PrNi2Cd2Al8 (#63) was studied in PBE, where its lattice parameter a equals 9.171 Å, its cell length b equals 10.45 Å and its c equals 9.226 Å.
Within HSE06@PBE, BaCaZr2O6 (#38) is found to have a computed bandgap energy of 5.21 eV.
YS2VO8 (Aem2) was studied in PBE+U, where its total magnetic moment per atom equals 0.00 μB/atom.
Within PBEsol, BaVO2S (#123) is found to have a computed bandgap energy of 0.00 eV.
Within LDA, TiSeTe (#6) (keeping the MoSeTe lattice) is found to have a density of states within about 0.4 eV of the Fermi energy of 0.472 states/eV per atom.
HfSiO4 (#141) was studied in PBE, where its lattice parameter a equals 6.621 Å, its c equals 6.006 Å, its crystal density equals 6.826 g/cm^3 and its mean nearest-neighbour distance equals 1.720 Å. Measurements on HfSiO4 (I41/amd) find a = 6.573, c = 5.964 Å (hafnon) and a density of 7 g/cm³ (tetragonal, 298 K).
Within PET-OMAD-S+D3(BJ) (machine-learned potential), Ga7P4Sb3 (#8) (ordering with Cm symmetry, 52% of pairs unlike) is found to have an enthalpy of formation of -0.20 eV atom⁻¹.
Within PBE, CdZnSeTe (#25) (remark: without LO-TO splitting) is found to have a highest optical phonon frequency at Γ of 173 cm-1.
Within LDA, ZrS2 (P-3m1) (on the lattice of TiS2) is found to have a computed bandgap energy of 0.00 eV. Experimentally, unstrained ZrS2 (phase not stated) has a band gap of 1.7 eV (bulk).
Within r²SCAN, Ba2Mn2Bi2O (#194) (remark: not the ground state) is found to have a density of states within about 0.4 eV of the Fermi energy of 0.084 states/eV per atom, a spin polarization near EF of -14.20 % and a largest atomic spin magnetic moment of 3.807 μB.
Within PBEsol, In2AlP2As (#44) (-1% uniaxial deformation along [010]) is found to have a lowest zone-center optical phonon frequency (negative if imaginary) of 66.48 cm-1.
Sn2HfSiO8 (#160) was studied in r²SCAN, where its enthalpy of formation equals -2.29 eV atom⁻¹.